G0W0@r2SCAN, with the vacuum from r2SCAN run on 4H-carborundum, (11-20)-oriented surface finished: ionisation energy by G0W0 at the most stable face = 6.92 eV, electron affinity by G0W0 = 3.45 eV; vs experiment: SiC (4H, P63mc): electron affinity 3.2 eV; SiC (cubic, F-43m): ionisation energy 7 eV (photoemission threshold)
PBE run on HfRe (Pm-3m), (110) surface finished: work function = 4.50 eV
Our DFT code (PBEsol) run on Si: the Si(001) surface with 2 F and 2 O added, structure d5bba3 finished: energy from the start = -0.31 eV
r2SCAN+rVV10 run on YScPd2 (Fm-3m) finished: energy of formation = -0.86 eV/atom
r2SCAN+rVV10 run on Ca4CdO5 (I4/m, No. 87) finished: density = 4.35 g/cm³, cohesive energy = 5.34 eV/atom
Our DFT code (r2SCAN) run on GeSi alloy (Si content: 45%, Al concentration: 10^20.55/cm³, growth: 600 °C in 10^−1 bar hydrogen, post-growth anneal: 300 °C) finished: log10 of the holes per cm³ = 20.55
Our DFT code (PBEsol) run on HfO2 structure no. 810632 (polar orthorhombic, atoms inserted: 2 Si and 2 H, atoms removed: 2 Hf) finished: energy from the start = -2.16 eV
r²SCAN run on BaCuBi (P63/mmc, No. 194), (0001)-oriented surface finished: surface energy = 0.77 J/m2
LDA run on Co3Ni2RuP3 (Amm2, No. 38) finished: energy of formation = -0.64 eV/atom
r²SCAN run on TaMnFeSi (F-43m, No. 216), (110)-oriented surface, nonmagnetic calculation finished: surface energy = 2.98 J/m2
PBEsol run on NdCuO2 (P63/mmc, No. 194) finished: electronic permittivity = 5.07, lowest optical vibration at Γ = 18 cm⁻¹, highest vibration at Γ, with the longitudinal shift = 719 cm⁻¹
r²SCAN run on U2N2Te (P-3m1, No. 164) finished: largest atomic moment = 1.59 μB, magnetisation = 0.00 T, size of the spin polarisation at Fermi level = 0.0 %, lead of parallel spins over the best other order = -10 meV per magnetic atom
r²SCAN run on ThCu2GeSi (I4mm, No. 107) finished: energy of formation = -0.56 eV/atom
r²SCAN run on NaTaN2 (R-3m, No. 166), (10-14)-oriented surface finished: surface energy = 0.92 J/m2
r²SCAN run on ThPt2 (Fd-3m, No. 227) finished: density = 17.41 g/cm³, energy above competing phases = 272 meV/atom, cohesive energy = 6.80 eV/atom, states at Fermi level = 0.87 per eV per atom
Our DFT code (PBE, five facets) run on compound PtIn2 (C1) with indium richness equal to 0.8 finished: share of {100} facets = 0.262 %, mean work function = 4.03 eV, spread of the work function = 34 meV, mean surface stress = -0.280 N/m
r²SCAN run on SrPdPb (Pnma, No. 62), (100)-oriented surface finished: surface energy = 0.82 J/m2
Our DFT code (r2SCAN, Freysoldt) run on C in strained Al20Ga26B2N48 (ε = −1.5%) finished: (+/−) depth = 0.229 eV, correlation energy U = 0.0532 eV
r2SCAN+rVV10 run on CsSrPd3Sb3 (C2/m, No. 12) finished: volume = 26.3 Å³/atom
PySCF (B3LYP-D4) run on (HF)(H2O)2 as modeled finished: binding per molecule = 26.9 kJ/mol, share of the interaction beyond pairs = 16.9 %, hold on the loosest molecule = 47.4 kJ/mol
r2SCAN+rVV10 run on ZrPdBi (F-43m, No. 216) finished: volume = 22.7 Å³/atom
VASP (PBE) run on TiC on 2.1 nm HfO2 and 0.7 nm SiO2, cap plane with 2 Al, oxygen plane with 3 vacant, contact plane with 4 vacant, second plane with 3 N and 1 O finished: threshold voltage = 1.04 V, log10 of the gate leakage = -13.5 A/cm², channel charge = 1.44e-06 10¹²/cm², effective work function = 5.25 eV
r²SCAN run on NiCuZn (Imm2, No. 44) finished: density = 8.97 g/cm³, energy above competing phases = 56 meV/atom, cohesive energy = 3.45 eV/atom, states at Fermi level = 0.38 per eV per atom
r²SCAN run on BeCo2O4 (P-3m1, No. 164) finished: energy of formation = -1.75 eV/atom